compound, theory, remark, result
interface of KTaxNb1−xO3 (x = 0.5) with BaTiO3 on La0.5Bi0.5ScO3(001), a dielectric-dependent hybrid + spin-orbit coupling, -, hole barrier from the first layer into the second -0.188 eV; calculated first layer's gap 3.199 eV; calculated second layer's gap 3.119 eV
2D heterostructure SnSe/GaSe, r2SCAN+rVV10 with HSE06 band edges, this method failed a lab check: barrier for holes, hole barrier from the lower sheet into the upper -1.661 eV
β-Ta2N(10-10) on chalcopyrite CuBS2(101), r2SCAN+rVV10 with HSE06 band edges, this method failed a lab check: a barrier's change between two metals on one substrate, electron barrier 1.44 eV; hole barrier 1.30 eV
Pm-3m FeNi3(111) on Pbcn AlTaO4(010), r2SCAN+rVV10, this method failed a lab check: work of separation, work of separation 1.52 J/m²